With r2SCAN, we obtain for MoNiPd in Imm2 an average interband ε₂ between 800 and 2500 nm of 47. With r2SCAN, we obtain for Zn₉Ag₂Hf in R-3m an average interband ε₂ between 800 and 2500 nm of 36. Calculations on Cu₃La₄Sb₈ in P-4m2 with r2SCAN+rVV10 yield an average interband ε₂ between 800 and 2500 nm of 17. Calculations on PaIrAl in P-62m with r2SCAN yield an average interband ε₂ between 800 and 2500 nm of 35. Calculations on Cu₂Ba₃Si₄ in C2/m with r2SCAN yield an average interband ε₂ between 800 and 2500 nm of 18. Calculations on La2InSb in Cmcm with r2SCAN+rVV10 yield an average interband ε₂ between 800 and 2500 nm of 13. Calculations on Zr2Co3Ni in R-3m with r2SCAN yield an average interband ε₂ between 800 and 2500 nm of 49. With r2SCAN, we obtain for Pd₂NdAs₂ in I4/mmm an average interband ε₂ between 800 and 2500 nm of 29. Calculations on Ga₄Ir₃Rh in P4/mmm with r2SCAN yield an average interband ε₂ between 800 and 2500 nm of 23. Calculations on AuPr₂P₃ in Pnma with r2SCAN yield an average interband ε₂ between 800 and 2500 nm of 14. Calculations on CoFeZr in Imma with r2SCAN yield an average interband ε₂ between 800 and 2500 nm of 41. Calculations on Zr₂Sb in Pnma with r2SCAN yield an average interband ε₂ between 800 and 2500 nm of 35. With r2SCAN+rVV10, we obtain for Co₃NiTe₈ in R-3m an average interband ε₂ between 800 and 2500 nm of 23. Calculations on SnTiZrC in P-3m1 with r2SCAN yield an average interband ε₂ between 800 and 2500 nm of 26. With r2SCAN+rVV10, we obtain for NbSe₂S in P2₁/m an average interband ε₂ between 800 and 2500 nm of 8.8. With r2SCAN, we obtain for Al₄RhSr in Pmma an average interband ε₂ between 800 and 2500 nm of 14. With r2SCAN, we obtain for Rh₅Ti₂Ge in Pbam an average interband ε₂ between 800 and 2500 nm of 32. Calculations on Al₂Ni₃Nb in P4/mmm with r2SCAN yield an average interband ε₂ between 800 and 2500 nm of 19. With r2SCAN, we obtain for Sr6BiO8 in Fm-3m an average interband ε₂ between 800 and 2500 nm of 0.00. With r2SCAN, we obtain for Pd₄Y₃As₄ in Immm an average interband ε₂ between 800 and 2500 nm of 19. Calculations on InTaRu₂ in P4/mmm with r2SCAN yield an average interband ε₂ between 800 and 2500 nm of 18. With r2SCAN, we obtain for HfCo6P4 in P-6m2 an average interband ε₂ between 800 and 2500 nm of 28. Calculations on Ni₁₂NbTi₃ in P4/mmm with r2SCAN yield an average interband ε₂ between 800 and 2500 nm of 25. With r2SCAN, we obtain for NaPd3H2 in Cmmm an average interband ε₂ between 800 and 2500 nm of 16.